Simulation summary

When Cs2TiSn3O9 (P63/m) is calculated with r2SCANh, the net magnetic moment is 0.00 μB/atom. We ran DFT (r2SCAN) on Tm2O2Te (P-3m1) and found that its density is 9.16 g/cm³.